Relaxed structures from a DFT study of these cases:
- Rh in place of one Ru atom in the top plane of the Al/Ru-terminated RuAl(110) surface
- Rh in place of one Ru atom 2.1 Å below the Al/Ru-terminated RuAl(110) surface
- Rh in place of one Ru atom 4.2 Å below the Al/Ru-terminated RuAl(110) surface

They can include metastable forms, forms that only their symmetry keeps from distorting, and reference structures, such as a clean host or a free molecule. Many lattices were held, and may come from another functional. Learned potentials proposed many of the starting structures, and made any amorphous part.

A slab (36 Al, 1 Rh and 35 Ru atoms), relaxed in rev-vdW-DF2 with the first 24 atoms held:
72
Lattice="8.9748 0 0 -2.9916 8.4615 0 0 0 24.1" pbc="T T F"
Ru 4.487 0 5.5
Al 1.994 0.705 5.5
Ru -0.499 1.41 5.5
Al 5.983 2.115 5.5
Ru 3.49 2.821 5.5
Al 0.997 3.526 5.5
Ru -1.496 4.231 5.5
Al 4.986 4.936 5.5
Ru 2.493 5.641 5.5
Al 0 6.346 5.5
Ru -2.493 7.051 5.5
Al 3.989 7.756 5.5
Al 0 0 7.615
Ru 6.482 0.705 7.615
Al 3.989 1.41 7.615
Ru 1.496 2.115 7.615
Al -0.997 2.821 7.615
Ru 5.485 3.526 7.615
Al 2.992 4.231 7.615
Ru 0.499 4.936 7.615
Al -1.994 5.641 7.615
Ru 4.487 6.346 7.615
Al 1.994 7.051 7.615
Ru -0.499 7.756 7.615
Al 1.994 0.705 9.713
Ru -0.499 1.412 9.723
Al 5.982 2.116 9.712
Ru 3.49 2.821 9.723
Al 0.998 3.527 9.716
Ru -1.495 4.23 9.721
Al 4.986 4.936 9.712
Ru 2.492 5.642 9.721
Al -0.001 6.345 9.716
Ru -2.493 7.051 9.723
Al 3.989 7.756 9.711
Ru 1.496 8.46 9.723
Al -0.001 0.001 11.838
Ru 6.482 0.705 11.828
Al 3.989 1.41 11.838
Ru 1.497 2.114 11.836
Al -0.997 2.823 11.841
Ru 5.482 3.524 11.829
Al 2.99 4.234 11.841
Ru 0.499 4.936 11.842
Al -1.993 5.639 11.84
Ru 4.49 6.348 11.828
Al 1.995 7.049 11.841
Ru -0.499 7.758 11.835
Ru 4.489 -0.001 13.939
Al 1.994 0.706 13.94
Ru 8.474 1.411 13.938
Al 5.982 2.113 13.935
Ru 3.491 2.822 13.937
Al 0.999 3.521 13.941
Ru 7.47 4.227 13.946
Al 4.986 4.936 13.934
Ru 2.502 5.645 13.947
Al -0.002 6.352 13.941
Ru 6.481 7.05 13.936
Al 3.99 7.759 13.935
Ru 6.482 0.705 16.037
Al 3.997 1.416 16.049
Ru 1.5 2.097 16.038
Ru 5.488 3.53 16.034
Rh 0.498 4.936 16.013
Ru 4.484 6.343 16.034
Ru -0.503 7.775 16.038
Al 5.975 8.456 16.048
Al -0.989 2.817 16.056
Al 2.986 4.221 16.055
Al -1.99 5.652 16.054
Al 1.987 7.056 16.057

A slab (36 Al, 1 Rh and 35 Ru atoms), relaxed in rev-vdW-DF2 with the first 24 atoms held:
72
Lattice="8.9748 0 0 -2.9916 8.4615 0 0 0 24.1" pbc="T T F"
Ru 4.487 0 5.5
Al 1.994 0.705 5.5
Ru -0.499 1.41 5.5
Al 5.983 2.115 5.5
Ru 3.49 2.821 5.5
Al 0.997 3.526 5.5
Ru -1.496 4.231 5.5
Al 4.986 4.936 5.5
Ru 2.493 5.641 5.5
Al 0 6.346 5.5
Ru -2.493 7.051 5.5
Al 3.989 7.756 5.5
Al 0 0 7.615
Ru 6.482 0.705 7.615
Al 3.989 1.41 7.615
Ru 1.496 2.115 7.615
Al -0.997 2.821 7.615
Ru 5.485 3.526 7.615
Al 2.992 4.231 7.615
Ru 0.499 4.936 7.615
Al -1.994 5.641 7.615
Ru 4.487 6.346 7.615
Al 1.994 7.051 7.615
Ru -0.499 7.756 7.615
Ru 4.487 0.003 9.72
Al 1.993 0.704 9.714
Ru -0.498 1.41 9.724
Al 5.985 2.117 9.714
Ru 3.491 2.817 9.721
Al 0.997 3.526 9.713
Ru -1.495 4.23 9.724
Al 4.987 4.936 9.713
Ru 2.493 5.641 9.721
Al -0.001 6.346 9.713
Ru -2.494 7.052 9.724
Al 3.989 7.756 9.714
Ru 6.484 0.704 11.835
Al 3.989 1.41 11.845
Ru 1.495 2.116 11.835
Al -0.997 2.823 11.843
Ru 5.483 3.527 11.834
Al 2.993 4.225 11.829
Ru 0.498 4.936 11.831
Al -1.994 5.641 11.842
Ru 4.488 6.346 11.831
Al 1.993 7.057 11.829
Ru -0.496 7.755 11.834
Al -2.991 8.459 11.843
Al 1.997 0.704 13.936
Ru -0.498 1.41 13.948
Al 5.981 2.116 13.936
Ru 3.488 2.827 13.944
Al 0.994 3.523 13.938
Ru -1.493 4.23 13.947
Al 4.992 4.936 13.938
Rh 2.494 5.641 13.928
Al -0.006 6.346 13.939
Ru 6.48 7.051 13.947
Al 3.993 7.759 13.938
Ru 1.499 8.454 13.944
Ru 6.483 0.709 16.034
Ru 1.497 2.112 16.035
Ru 5.484 3.523 16.037
Ru 0.502 4.938 16.035
Ru 4.488 6.344 16.034
Ru -0.494 7.76 16.038
Al 3.991 1.411 16.052
Al -0.994 2.825 16.064
Al 2.99 4.234 16.06
Al -1.993 5.641 16.064
Al 1.998 7.048 16.061
Al 5.983 8.457 16.063

A slab (36 Al, 1 Rh and 35 Ru atoms), relaxed in rev-vdW-DF2 with the first 24 atoms held:
72
Lattice="8.9748 0 0 -2.9916 8.4615 0 0 0 24.1" pbc="T T F"
Ru 4.487 0 5.5
Al 1.994 0.705 5.5
Ru -0.499 1.41 5.5
Al 5.983 2.115 5.5
Ru 3.49 2.821 5.5
Al 0.997 3.526 5.5
Ru -1.496 4.231 5.5
Al 4.986 4.936 5.5
Ru 2.493 5.641 5.5
Al 0 6.346 5.5
Ru -2.493 7.051 5.5
Al 3.989 7.756 5.5
Al 0 0 7.615
Ru 6.482 0.705 7.615
Al 3.989 1.41 7.615
Ru 1.496 2.115 7.615
Al -0.997 2.821 7.615
Ru 5.485 3.526 7.615
Al 2.992 4.231 7.615
Ru 0.499 4.936 7.615
Al -1.994 5.641 7.615
Ru 4.487 6.346 7.615
Al 1.994 7.051 7.615
Ru -0.499 7.756 7.615
Ru 4.487 0 9.723
Al 1.995 0.705 9.713
Ru -0.498 1.411 9.723
Al 5.983 2.116 9.71
Ru 3.493 2.82 9.723
Al 0.999 3.525 9.712
Ru -1.495 4.229 9.723
Al 4.986 4.936 9.714
Ru 2.493 5.643 9.723
Al -0.002 6.347 9.712
Ru 6.479 7.052 9.722
Al 3.989 7.756 9.71
Al 0.008 0 11.839
Rh 6.482 0.706 11.836
Al 3.982 1.412 11.839
Ru 1.494 2.117 11.833
Al -0.994 2.825 11.84
Ru 5.487 3.522 11.833
Al 2.993 4.231 11.84
Ru 0.499 4.937 11.833
Al -1.995 5.642 11.84
Ru 4.487 6.351 11.833
Al 1.992 7.047 11.84
Ru -0.495 7.756 11.832
Ru 4.491 0.002 13.941
Al 1.995 0.706 13.936
Ru 8.475 1.409 13.94
Al 5.983 2.122 13.947
Ru 3.493 2.82 13.94
Al 0.999 3.524 13.937
Ru -1.493 4.231 13.941
Al 4.987 4.937 13.935
Ru 2.492 5.643 13.942
Al 0 6.35 13.937
Ru -2.495 7.054 13.94
Al 3.991 7.752 13.947
Ru 6.484 0.707 16.039
Ru 1.495 2.114 16.039
Ru 5.486 3.532 16.041
Al 2.99 4.227 16.05
Ru 0.501 4.937 16.037
Al -1.99 5.646 16.049
Ru 4.488 6.341 16.041
Ru -0.495 7.76 16.039
Al 3.992 1.414 16.052
Al -0.995 2.822 16.052
Al 1.996 7.054 16.052
Al 5.983 8.46 16.052
